First-principles data

CaPt3Al5 intermetallic [No. 62] by DFT-r2SCAN -> ρλ along the worst axis 34.1 ×10⁻¹⁶ Ω m²
MnFe2ZnC [P4/mmm] by DFT-r2SCAN -> ρλ along the worst axis 29.2 ×10⁻¹⁶ Ω m²
RbLiCmO3 [No. 63] by DFT-r2SCAN -> ρλ along the worst axis 265 ×10⁻¹⁶ Ω m², charge-current spin polarization Pj 100 %
BaCu2P4 (barium copper phosphide) [No. 70] by DFT-r2SCAN -> ρλ along the worst axis 104 ×10⁻¹⁶ Ω m²
Ca2MgAuN (calcium magnesium gold nitride) [No. 123] by DFT-r2SCAN -> ρλ along the worst axis 23.4 ×10⁻¹⁶ Ω m²
ScWRh6 intermetallic [No. 123] by DFT-r2SCAN -> ρλ along the worst axis 10.4 ×10⁻¹⁶ Ω m²
Cr5Se8 (chromium selenide) [No. 12] by DFT-r2SCAN -> ρλ along the worst axis 60.2 ×10⁻¹⁶ Ω m², charge-current spin polarization Pj 88 %
C40 vanadium disilicide [No. 181] by DFT-r2SCAN -> ρλ along the worst axis 22.1 ×10⁻¹⁶ Ω m², charge-current spin polarization Pj -15 %
La6AuTe2 (lanthanum gold telluride) [No. 189] by r²SCAN+rVV10 -> ρλ along the worst axis 46.9 ×10⁻¹⁶ Ω m², charge-current spin polarization Pj 40 %
CaZnAl intermetallic [No. 166] by DFT-r2SCAN -> ρλ along the worst axis 23.9 ×10⁻¹⁶ Ω m²
LaCu3Ge (lanthanum copper germanide) [No. 63] by DFT-r2SCAN -> ρλ along the worst axis 23.2 ×10⁻¹⁶ Ω m²
Y3Pt7Cu2 [R-3m] by DFT-r2SCAN -> ρλ along the worst axis 19.4 ×10⁻¹⁶ Ω m²
GdNiAl2 [Cmcm] by DFT-r2SCAN -> ρλ along the worst axis 22.3 ×10⁻¹⁶ Ω m², charge-current spin polarization Pj -5 %
Tm3Al2 [P42/mnm] by DFT-r2SCAN -> ρλ along the worst axis 54.5 ×10⁻¹⁶ Ω m²
Ti2Ni2Sn [P42/mnm] by DFT-r2SCAN -> ρλ along the worst axis 34.7 ×10⁻¹⁶ Ω m²
Ca13Zn2 [P-1] by DFT-r2SCAN -> ρλ along the worst axis 41.0 ×10⁻¹⁶ Ω m², charge-current spin polarization Pj 13 %
La2TiPt3Ga4 intermetallic [No. 115] by DFT-r2SCAN -> ρλ along the worst axis 21.1 ×10⁻¹⁶ Ω m²
Cu5Zn6 intermetallic [No. 71] by DFT-r2SCAN -> ρλ along the worst axis 9.48 ×10⁻¹⁶ Ω m²
Mg5Bi2 intermetallic [No. 15] by r²SCAN+rVV10 -> ρλ along the worst axis 39.8 ×10⁻¹⁶ Ω m²
Y2PtAu3Ga4 intermetallic [No. 115] by DFT-r2SCAN -> ρλ along the worst axis 18.3 ×10⁻¹⁶ Ω m²
Ba2ZnSn2 intermetallic [No. 12] by DFT-r2SCAN -> ρλ along the worst axis 149 ×10⁻¹⁶ Ω m²
Sc3Pd3Zn2 [P63/mcm] by DFT-r2SCAN -> ρλ along the worst axis 17.3 ×10⁻¹⁶ Ω m²
Mn2AlSi (manganese aluminum silicide) [No. 139] by DFT-r2SCAN -> ρλ along the worst axis 15.6 ×10⁻¹⁶ Ω m²
Sc5Ag4Si6 [Immm] by DFT-r2SCAN -> ρλ along the worst axis 36.6 ×10⁻¹⁶ Ω m², charge-current spin polarization Pj -5 %
Ti5Pd4P4 (titanium palladium phosphide) [No. 87] by DFT-r2SCAN -> ρλ along the worst axis 21.8 ×10⁻¹⁶ Ω m²
ordered ZnIn0.5Ga2.5 [No. 71] by DFT-r2SCAN -> ρλ along the worst axis 12.4 ×10⁻¹⁶ Ω m²
Sc2Zr2BiSb (scandium zirconium bismuth antimonide) [No. 107] by DFT-r2SCAN -> ρλ along the worst axis 29.0 ×10⁻¹⁶ Ω m²
MgMnPt2 [Cmmm] by DFT-r2SCAN -> ρλ along the worst axis 18.9 ×10⁻¹⁶ Ω m²
Mg4Pt2Au intermetallic [No. 166] by DFT-r2SCAN -> ρλ along the worst axis 16.3 ×10⁻¹⁶ Ω m²
BiSn4TeSe2 [No. 10] by r²SCAN+rVV10 -> ρλ along the worst axis 23.0 ×10⁻¹⁶ Ω m²
Sr4CdTl3 intermetallic [No. 139] by DFT-r2SCAN -> ρλ along the worst axis 18.6 ×10⁻¹⁶ Ω m²
Ca2IrZn3 [P63/mmc] by DFT-r2SCAN -> ρλ along the worst axis 15.4 ×10⁻¹⁶ Ω m²